First-principles data

reaction ScCpCl* → ScCl* + (Cp)* on Sc/Si-terminated ScSi(010) (axes c < a < b) / RPBE//rev-vdW-DF2 (remark: the program warned about an electronic state; a much lower path may exist) / barrier height from the adsorbed reactant to the transition state 1.52 eV
reaction Hdmap* → dmap* + H* on Ni(111), Hdmap: 1-dimethylamino-2-propanol, dmap: 1-dimethylamino-2-propoxide / r²SCAN+rVV10//rev-vdW-DF2 (remark: the same calculation in rev-vdW-DF2 missed its lab check) / barrier height from the adsorbed reactant to the transition state 0.55 eV / ETS − E(gas-phase reactant) -0.78 eV
reaction AlH2(dmap)* → AlH2* + dmap* on Cu(111), dmap: 1-dimethylamino-2-propoxide / RPBE//rev-vdW-DF2 (remark: only an estimate, as no saddle converged; further bonds break past the saddle) / barrier height from the adsorbed reactant to the transition state 2.20 eV / ETS − E(gas-phase reactant) 1.64 eV
*CCN → *C2 + *N on Mo₃Si(110) (Si-terminated) / r²SCAN+rVV10//rev-vdW-DF2 (remark: the same calculation in rev-vdW-DF2 missed its lab check) / barrier height from the adsorbed reactant to the transition state 1.11 eV